First-principles data

| crystal | system | method | remark | O 1s BE shift (initial state only) vs. mean O BE of the defect-free film [eV] | defect-induced initial-state shift in the O 1s binding energy of the same atom [eV] |
|---|---|---|---|---|---|
| amorphous InGaZnO4 cooled from the melt at 270 K/ps | O atom (bonded to 1 In, 1 Ga and 2 Zn; 3.46 Å from the defect) at interstitial H (charge +1; as a hydroxyl; nearest metals Ga at 2.3 Å, Zn at 2.5 Å, Zn at 2.7 Å, In at 2.8 Å and In at 3.5 Å) | r²SCAN | not checked against measurements; a learned potential made the glass; includes a lasting rearrangement of the glass; without the cell's charged background, about 0.2 eV higher per unit of positive charge; with the core hole its sign may differ | 0.09 | 0.04 |